Computed values

A (100)-oriented surface of Hf1 Si2 Zr1 in Pmn21, orthorhombic (d_slab = 3.8 Å) was studied in DFT (PBEsol), where its workfunction equals 4.01 eV. A (10-10)-oriented surface of C1 Hf2 O1 in R-3m, rhombohedral (d_slab = 5.6 Å) was studied in DFT (PBEsol), where its workfunction equals 4.07 eV.